Calculations on a substitutional iridium atom (IrSi) in Si (charge 0, spin 1/2, about C3v symmetry, nucleus: Si with 1 Ir at 2.34 Å and 3 Si at 2.35 Å, 2.34 Å from the atom with the most spin) with HSE06 hybrid DFT (remark: the isotropic part lacks core polarization) yield a principal ²⁹Si hyperfine value (smallest in size) of -44.2 MHz, a principal ²⁹Si hyperfine value (middle in size) of -44.2 MHz and a principal ²⁹Si hyperfine value (largest in size) of -110 MHz.